Simulation summary

compound	system	method	remark	preferred charge state for a Fermi level at the valence band top of amorphous Al2O3 [e]	most stable charge state when E_F lies at the CBM of a-Al2O3 [e]
hydrogen interstitial near the heterointerface of an amorphous Al2O3 film on amorphous SiO2	on the a-SiO2 side, 4.3 Å from interface 2, bonds: 1 O at charge +1, 1 Si at charge -1	r2SCAN	one site in one model; shallow levels aren't counted; its depth differs with its charge	1	-1